DFT results

Crystal & Symmetry & Theory & Result \\
\hline
ordered SbTe0.5S2.5 & Cmcm, no. 63 & r2SCAN+D4 & crystal density 3.67 g/cm3; decomposition energy ΔEd (compound minus competing phases) 115 meV/atom \\
Li7W5O16 & Cm, no. 8 & r2SCAN & crystal density 7.16 g/cm3; decomposition energy ΔEd (compound minus competing phases) 65 meV/atom; atomisation energy per atom 5.72 eV atom⁻¹; density of states at the Fermi energy 0.02 per eV per atom \\
LiLa2S3 & C2/m, no. 12 & r2SCAN & crystal density 4.36 g/cm3; decomposition energy ΔEd (compound minus competing phases) 64 meV/atom; atomisation energy per atom 5.23 eV atom⁻¹; density of states at the Fermi energy 0.40 per eV per atom \\
Mo3CoB3 & Cmcm, no. 63 & r2SCAN & crystal density 8.84 g/cm3; decomposition energy ΔEd (compound minus competing phases) -6 meV/atom; atomisation energy per atom 6.21 eV atom⁻¹; density of states at the Fermi energy 0.46 per eV per atom \\